Al2B4N5As (space group R3)
functional: r²SCAN
C13: 80.90 GPa
C33: 334.7 GPa
C44: 84.72 GPa
Poisson's ratio (Voigt–Reuss–Hill average): 0.243
isotropic aggregate VP: 10.19 km s⁻¹
aggregate shear-wave velocity VS: 5.938 km s⁻¹

AgRu (space group P4/mmm)
functional: PBEsol
C13: 152.9 GPa
C33: 246.2 GPa
C44: 81.77 GPa
Poisson's ratio (Voigt–Reuss–Hill average): 0.363
isotropic aggregate VP: 4.990 km s⁻¹
aggregate shear-wave velocity VS: 2.312 km s⁻¹

Ni2CuIn (space group P4/mmm)
functional: vdW-DF3-opt2
C13: 132.9 GPa
C33: 204.5 GPa
C44: 97.09 GPa
free-carrier plasma energy averaged over all directions: 4.429 eV
Drude plasma frequency for light polarized in the basal plane: 3.844 eV
unscreened plasma frequency along c: 5.412 eV

Ca4GeS5 (space group I4)
functional: r²SCAN
C13: 19.93 GPa
C33: 128.3 GPa
C44: 26.59 GPa
Poisson's ratio (Voigt–Reuss–Hill average): 0.234
isotropic aggregate VP: 6.105 km s⁻¹
aggregate shear-wave velocity VS: 3.598 km s⁻¹

AlInN3Sc (space group P3m1)
functional: PBEsol
C13: 99.90 GPa
C33: 439.2 GPa
C44: 112.4 GPa
Poisson's ratio (Voigt–Reuss–Hill average): 0.251
isotropic aggregate VP: 8.045 km s⁻¹
aggregate shear-wave velocity VS: 4.639 km s⁻¹

Cu2VZn (space group P4/mmm)
functional: PBEsol
C13: 140.6 GPa
C33: 207.5 GPa
C44: 104.7 GPa
free-carrier plasma energy averaged over all directions: 6.313 eV
Drude plasma frequency for light polarized in the basal plane: 7.002 eV
unscreened plasma frequency along c: 4.636 eV

FNa2O3Sb (space group I4mm)
functional: PBEsol
C13: 52.07 GPa
C33: 119.2 GPa
C44: 28.23 GPa
Poisson's ratio (Voigt–Reuss–Hill average): 0.290
isotropic aggregate VP: 5.897 km s⁻¹
aggregate shear-wave velocity VS: 3.207 km s⁻¹

F2FeO2Sr2 (space group I4/mmm)
functional: PBEsol
C13: 56.56 GPa
C33: 148.1 GPa
C44: 45.49 GPa
largest local spin magnetic moment μ_spin: 2.723 μ_B
Poisson's ratio (Voigt–Reuss–Hill average): 0.270
isotropic aggregate VP: 5.729 km s⁻¹

Ag2La (space group I4/mmm)
functional: PBEsol
C13: 69.35 GPa
C33: 105.6 GPa
C44: 29.65 GPa
free-carrier plasma energy averaged over all directions: 4.735 eV
Drude plasma frequency for light polarized in the basal plane: 5.059 eV
unscreened plasma frequency along c: 4.009 eV

RbK2TeH (space group P4/mmm)
functional: PBEsol
C13: 5.12 GPa
C33: 36.85 GPa
C44: 9.11 GPa
Poisson's ratio (Voigt–Reuss–Hill average): 0.205
isotropic aggregate VP: 3.194 km s⁻¹
aggregate shear-wave velocity VS: 1.946 km s⁻¹

H4SeY2 (space group R-3m)
functional: HSE06
C13: 29.79 GPa
C33: 183.9 GPa
C44: 50.14 GPa
Poisson's ratio (Voigt–Reuss–Hill average): 0.206
isotropic aggregate VP: 5.849 km s⁻¹
aggregate shear-wave velocity VS: 3.558 km s⁻¹

Ir2CuZn (space group P4mm)
functional: PBEsol
C13: 180.0 GPa
C33: 227.9 GPa
C44: 119.1 GPa
free-carrier plasma energy averaged over all directions: 5.098 eV
Drude plasma frequency for light polarized in the basal plane: 5.338 eV
unscreened plasma frequency along c: 4.580 eV

B2NP (space group P3m1)
functional: N12
C13: 58.81 GPa
C33: 679.8 GPa
C44: 177.8 GPa
Poisson's ratio (Voigt–Reuss–Hill average): 0.168
empirically predicted hardness HV: 28.89 GPa
isotropic aggregate VP: 12.12 km s⁻¹

CuHfSc2 (space group P4/mmm)
functional: BEEF-vdW
C13: 59.39 GPa
C33: 110.9 GPa
C44: 52.12 GPa
Poisson's ratio (Voigt–Reuss–Hill average): 0.282
isotropic aggregate VP: 4.411 km s⁻¹
aggregate shear-wave velocity VS: 2.432 km s⁻¹

AgScSe4Si (space group I-4)
functional: PBEsol
C13: 25.41 GPa
C33: 36.80 GPa
C44: 8.51 GPa
Poisson's ratio (Voigt–Reuss–Hill average): 0.371
isotropic aggregate VP: 3.087 km s⁻¹
aggregate shear-wave velocity VS: 1.397 km s⁻¹

S4Se2Sn2Ti (space group P-3m1)
functional: r2SCAN+rVV10
C13: 10.89 GPa
C33: 31.62 GPa
C44: 9.19 GPa
Poisson's ratio (Voigt–Reuss–Hill average): 0.238